{"compound": "Cu16GaB15Se32", "space_group": "I-4", "method": "r2SCANh", "calculated band gap [eV]": 2.3}
{"compound": "orthorhombic Ba2Sc2O5", "space_group": "Ima2, No. 46", "method": "hybrid DFT (HSE06)", "volume [Å³ per atom]": 16}
{"compound": "α-quartz beryllium difluoride", "space_group": "P3121, No. 152", "method": "r2SCAN+rVV10", "formation energy [eV per atom]": -3.5, "experimental value": "formation enthalpy -1026.8 kJ/mol (quartz type, 298 K)"}
{"compound": "CsTlSe", "space_group": "P4/nmm", "system": "(111) surface", "method": "the study of adsorption in HSE06 (starting from r2SCAN+rVV10's structures)", "remark": "at this coverage", "adsorption energy of H by HSE06 [eV]": 0.88}
{"compound": "monoclinic YTaN3", "space_group": "P21/c, No. 14", "method": "DFT (r2SCAN)", "density [g/cm³]": 8.16, "energy above competing phases [meV/atom]": 123, "cohesive energy [eV/atom]": 6.66}
{"compound": "trigonal In2Te", "space_group": "P-3m1, No. 164", "method": "a search for surface states (r2SCAN+rVV10, from the crystal's gap and with no slab)", "remark": "with no slab calculated", "calculated semilocal surface band gap [eV]": 0.00}
{"compound": "La3InGe", "space_group": "Fmm2", "method": "DFT (r2SCAN)", "magnetic moment [μB per atom]": 0.2}
{"compound": "double perovskite Ba2LuSbO6", "method": "r2SCAN+U, at the ground state's structure", "estimated depth of Ce³⁺'s 5d level below the conduction band [eV]": -0.61}
{"compound": "orthorhombic In5As3S3", "space_group": "Pmm2, No. 25", "method": "r2SCAN+rVV10", "calculated band gap [eV]": 0.6}
{"compound": "orthorhombic BaPdS2", "space_group": "Cmcm, No. 63", "method": "hybrid DFT (HSE06)", "calculated least direct gap [eV]": 1.32, "calculated band gap with spin-orbit coupling [eV]": 1.32}
{"compound": "tetragonal Hg2GeSiP4", "space_group": "I-4, No. 82", "method": "r2SCAN+rVV10", "density [g/cm³]": 6.04, "energy above competing phases [meV/atom]": 8, "cohesive energy [eV/atom]": 3.13}
{"compound": "(NH4)2TiCl6", "space_group": "Fm-3m", "method": "r2SCAN+rVV10", "depth of the self-trapped hole's level [eV]": 2.30, "hole self-trapping energy [eV]": 0.708}
{"compound": "La2SbO", "space_group": "P4/nmm", "method": "DFT (r2SCAN)", "density [g/cm³]": 6.64, "energy above competing phases [meV/atom]": 18, "cohesive energy [eV/atom]": 5.65, "states at Fermi level [per eV per atom]": 0.53}
{"compound": "orthorhombic Zr5OsIr2", "space_group": "Amm2, No. 38", "system": "(100) facet", "method": "DFT (r2SCAN)", "adsorption energy of H by r2SCAN [eV]": -1.051}
{"compound": "LaTiGe3", "space_group": "P63/mmc", "system": "(10-12) surface", "method": "DFT (r2SCAN)", "surface energy [J/m²]": 1.3}
{"compound": "hexagonal LiPd", "space_group": "P-6m2, No. 187", "method": "DFT (r2SCAN)", "calculated band gap [eV]": 0.0}
{"compound": "Zr2Ni2Cu", "space_group": "Immm", "method": "DFT (r2SCAN)", "volume [Å³ per atom]": 15}
{"compound": "orthorhombic Ti6ON2", "space_group": "Pnnm, No. 58", "system": "(110) facet", "method": "r2SCAN+rVV10", "surface energy [J/m²]": 2.7}
{"compound": "orthorhombic Ru3Rh", "space_group": "Pmmn, No. 59", "method": "DFT (r2SCAN)", "magnetic moment [μB per atom]": 0.0}
{"compound": "Sc7As2Te2", "space_group": "Imm2", "method": "DFT (r2SCAN)", "formation energy [eV per atom]": -1.1}
{"compound": "MnCoAl5", "space_group": "P4/mmm", "method": "DFT (r2SCAN)", "root-mean-square Fermi velocity [10⁵ m/s]": 7.30, "plasma frequency along a [eV]": 5.21, "plasma frequency along b [eV]": 5.21, "plasma frequency along c [eV]": 4.96}
{"compound": "Ni7Pt3", "space_group": "Pmm2", "method": "DFT (r2SCAN)", "magnetic moment [μB per atom]": 0.7}
{"compound": "Li3La4Bi8", "space_group": "P-4m2", "method": "r2SCAN+rVV10", "volume [Å³ per atom]": 29}
{"compound": "triclinic Ag4TiIr3(SO4)8", "space_group": "P-1, No. 2", "method": "r2SCANh", "density [g/cm³]": 4.99, "energy above competing phases [meV/atom]": 8}
{"compound": "monoclinic RbBiCl4", "space_group": "P2/c, No. 13", "method": "r2SCAN+rVV10", "formation energy [eV per atom]": -1.6}
{"compound": "rhombohedral ThHfN2", "space_group": "R-3m, No. 166", "method": "DFT (r2SCAN)", "magnetic moment [μB per atom]": 0.0}
{"compound": "tetragonal ZrMoO4", "space_group": "I41/amd, No. 141", "method": "vdW-DF-cx", "largest atomic moment [μB]": 1.16, "magnetisation [T]": 0.00, "lead of parallel spins over the best other order [meV per magnetic atom]": -17}
{"compound": "monoclinic Cu3AsSe2S2", "space_group": "C2, No. 5", "method": "DFT (r2SCAN)", "density [g/cm³]": 5.14, "energy above competing phases [meV/atom]": 24, "cohesive energy [eV/atom]": 3.42}
{"compound": "tetragonal Ag3SnTe4", "space_group": "I-42m, No. 121", "system": "neutral Ag vacancy defect, Ag-rich", "method": "DFT (r2SCAN)", "formation energy [eV]": 0.9}
{"compound": "orthorhombic Sr2Bi2S5", "space_group": "Pnma, No. 62", "method": "hybrid DFT (HSE06)", "calculated band gap [eV]": 1.8}
{"compound": "monoclinic V3Sb4", "space_group": "C2/m, No. 12", "method": "DFT (r2SCAN)", "shear modulus [GPa]": 38, "Young's modulus [GPa]": 94}
{"compound": "hexagonal V2AlN", "space_group": "P63/mmc, No. 194", "system": "neutral Al vacancy defect, Al-rich", "method": "DFT (r2SCAN)", "formation energy [eV]": 2.7}